Computed values

At the r²SCAN with semicore states level, an O atom (bonded to 2 Ga at 1.82 to 1.85 Å) in amorphous phase of InGaZnO4 (270 K/ps quench) (no defects, quench #6) (remark: such values missed their lab check; a learned potential made the glass; the sign means little, as η is near 1) shows a ¹⁷O quadrupolar coupling constant C_Q of 4.64 MHz.